DFT results

Task: estimate the PET-OMat-S (machine-learned potential) result for Zr4Sc2GaTe2 [Amm2].
Answer: heat of formation -0.63 eV atom⁻¹